InAlP2 (space group P-4m2) in which Si replaces 6.25% of the In atoms (6.8×10²⁰ cm⁻³), ordered alloy phase, periodic dopants in the neutral charge state, undoped r2SCAN lattice vectors, spin-orbit effects omitted | LAK on r2SCAN geometries (remark: not checked against measurements) | undoped-host energy of the Γ–Z conduction valley 0.21 of the way from Γ toward Z, measured from the CBM: 0.137 eV | change on doping of the conduction-band valley energy at 0.21 from Γ to Z relative to E_C: -0.047 eV | energy of the R conduction valley above the CBM, undoped host: 0.323 eV | doped-minus-undoped energy of the conduction valley at R relative to the conduction band edge: -0.145 eV